First-principles data

[transition-state theory on optB88-vdW//r2SCAN+rVV10] clean (0001) facet of Ru, reaction HfCp(NMe2)3 → Hf(C5H5)(NMe2)2* + NMe2* (HfCp(NMe2)3 = (cyclopentadienyl)tris(dimethylamido)hafnium) at a full inhibitor layer of octylphosphonic acid (bound by OctPO3H2 → PC8H18O3* + ½ H2; 5.7 per nm²), less one molecule per cell,, 10 Pa gas pressure, 1.57 nm² cell (remark: not checked against measurements; a surface atom is drawn up, over an unknown barrier; from a constrained structure, not a true saddle; the reference layer relaxed to a lower form; with estimated vibrations): common logarithm of the forward reaction rate coefficient (per second, from the adsorbed state) at 250 °C = -66.1
[transition-state theory on optB88-vdW//r2SCAN+rVV10] amorphous SiO2 with 4.1 OH per nm², reaction [C4H9O3P]H* + Hf(MeCp)2Me(OMe) → [C4H9O3P]Hf(MeCp)2(OMe)* + CH4 (Hf(MeCp)2Me(OMe) = methoxo(methyl)bis(methylcyclopentadienyl)hafnium) at a full inhibitor layer of butylphosphonic acid (bound by BuPO3H2 + OH* → PC4H10O3* + H2O; 3.4 per nm²), 1.45 nm² cell, gas at 10 Pa (remark: not checked against measurements; from a constrained structure, not a true saddle; one patch of a glass that a learned potential made; the slab has a lower form; the top may be a constrained point on the way into the layer; with estimated vibrations): common logarithm of the forward reaction rate coefficient (per second, from the adsorbed state) at 250 °C = -2.1, lg of the reactive collision probability at the surface at 250 °C = -9.9